First-principles data

Task: estimate the MGGAC result for the (11-20) face of CeO6Ti2 (#162) (d_slab = 5.1 Å).
Answer: theoretical band gap 1.98 eV
Experimentally, bulk CeO6Ti2 (C2/m) has a band gap of 2.7 eV.